Relaxed structures from a DFT study of gaseous ScH(NMe2)2; name: bis(dimethylamido)hydridoscandium

They can include metastable forms and fragments. An ion may have rearranged or come apart. Learned potentials proposed many of the starting structures.

The cation of ScH(NMe2)2 (4 C, 13 H, 2 N and 1 Sc atoms, charge +1, doublet), relaxed in ωB97X-D3(BJ):
20
pbc="F F F"
Sc -0.913 -0.358 0.171
H -2.592 -0.729 0.723
C 1.288 1.968 1.029
N -0.024 1.407 1.215
C -0.854 2.068 2.19
H 1.206 3.028 0.726
H 1.842 1.954 1.987
H 1.854 1.412 0.27
H -1.837 1.579 2.273
H -0.355 2.062 3.178
H -0.993 3.129 1.911
C -0.968 -2.402 -1.569
N -0.016 -1.373 -1.16
C 1.263 -1.419 -1.846
H -1.919 -2.301 -0.998
H -1.229 -2.321 -2.638
H -0.585 -3.418 -1.37
H 1.136 -1.293 -2.935
H 1.922 -0.613 -1.485
H 1.774 -2.381 -1.671

The anion of ScH(NMe2)2 (4 C, 13 H, 2 N and 1 Sc atoms, charge -1, doublet), relaxed in ωB97X-D3(BJ):
20
pbc="F F F"
Sc -0.889 -0.692 0.871
H -2.808 -0.651 0.835
C 0.839 1.896 0.373
N -0.102 1.16 1.171
C -0.556 1.918 2.31
H 0.417 2.855 -0.01
H 1.764 2.167 0.936
H 1.148 1.304 -0.505
H -1.288 1.335 2.899
H 0.27 2.194 3.005
H -1.06 2.869 2.018
C -0.872 -2.02 -1.906
N -0.088 -1.495 -0.82
C 1.325 -1.567 -1.079
H -1.949 -1.944 -1.676
H -0.701 -1.474 -2.863
H -0.655 -3.094 -2.114
H 1.629 -0.98 -1.978
H 1.898 -1.171 -0.221
H 1.679 -2.61 -1.249

The neutral form of Sc(NMe2)2 (4 C, 12 H, 2 N and 1 Sc atoms, doublet), relaxed in ωB97X-D3(BJ):
19
pbc="F F F"
Sc -0.378 0.635 0.91
C 1.441 0.999 -1.627
N 0.789 1.478 -0.431
C 1.046 2.883 -0.178
H 2.543 1.111 -1.574
H 1.224 -0.071 -1.781
H 1.099 1.541 -2.532
H 0.532 3.215 0.747
H 0.678 3.534 -0.997
H 2.124 3.099 -0.039
C -0.622 -2.303 -0.178
N -0.914 -1.252 0.768
C -1.799 -1.687 1.832
H -1.538 -2.682 -0.675
H -0.128 -3.171 0.304
H 0.053 -1.933 -0.967
H -1.369 -2.517 2.428
H -1.999 -0.856 2.539
H -2.784 -2.024 1.451

The cation of Sc(NMe2)2 (4 C, 12 H, 2 N and 1 Sc atoms, charge +1, singlet), relaxed in ωB97X-D3(BJ):
19
pbc="F F F"
Sc -0.375 0.595 0.813
C 1.496 0.994 -1.689
N 0.777 1.369 -0.482
C 0.949 2.76 -0.081
H 2.583 1.139 -1.565
H 1.315 -0.066 -1.919
H 1.163 1.596 -2.552
H 0.368 2.98 0.851
H 0.579 3.469 -0.844
H 2 3.008 0.15
C -0.638 -2.368 -0.215
N -0.867 -1.232 0.664
C -1.726 -1.515 1.807
H -1.586 -2.74 -0.639
H -0.154 -3.199 0.328
H 0.018 -2.073 -1.047
H -1.302 -2.287 2.473
H -1.86 -0.602 2.44
H -2.741 -1.828 1.506

The anion of Sc(NMe2)2 (4 C, 12 H, 2 N and 1 Sc atoms, charge -1, singlet), relaxed in ωB97X-D3(BJ):
19
pbc="F F F"
Sc -1.182 -0.504 0.825
C 0.011 -0.506 -2.013
N -0.651 -1.252 -0.974
C -0.906 -2.616 -1.364
H 1.009 -0.931 -2.274
H -0.578 -0.478 -2.958
H 0.169 0.54 -1.699
H -1.411 -3.165 -0.55
H 0.03 -3.173 -1.602
H -1.56 -2.687 -2.262
C 1.416 1.142 0.977
N 0.046 0.994 1.395
C -0.364 2.047 2.289
H 1.712 0.31 0.315
H 2.125 1.143 1.836
H 1.594 2.092 0.42
H -1.417 1.911 2.594
H -0.288 3.056 1.822
H 0.246 2.077 3.22

The neutral form of ScH(NMe2) (2 C, 7 H, 1 N and 1 Sc atoms, doublet), relaxed in ωB97X-D3(BJ):
11
pbc="F F F"
Sc 0.7 -1.728 1.123
H 1.485 -3.22 0.393
C 0.047 0.208 -1.298
N 0.085 -0.192 0.088
C -0.489 0.794 0.983
H 0.491 -0.569 -1.926
H 0.607 1.14 -1.468
H -0.983 0.376 -1.645
H -1.549 0.991 0.768
H 0.048 1.753 0.951
H -0.443 0.447 2.031

The cation of ScH(NMe2) (2 C, 7 H, 1 N and 1 Sc atoms, charge +1, singlet), relaxed in ωB97X-D3(BJ):
11
pbc="F F F"
Sc 0.663 -1.662 1.12
H 1.392 -2.977 0.188
C 0.077 0.147 -1.294
N 0.081 -0.201 0.123
C -0.495 0.8 1.015
H 0.528 -0.658 -1.876
H 0.649 1.064 -1.462
H -0.948 0.302 -1.644
H -1.549 0.984 0.788
H 0.054 1.745 0.972
H -0.453 0.457 2.069

The anion of ScH(NMe2) (2 C, 7 H, 1 N and 1 Sc atoms, charge -1, singlet), relaxed in ωB97X-D3(BJ):
11
pbc="F F F"
Sc 1.286 -1.593 1.055
H 1.777 -2.925 -0.212
C -0.24 -0.111 -1.114
N 0.146 -0.114 0.273
C -0.372 1.027 0.978
H 0.166 -0.99 -1.627
H 0.129 0.784 -1.651
H -1.339 -0.129 -1.246
H -1.477 1.067 0.96
H -0.011 1.983 0.553
H -0.065 1.002 2.03
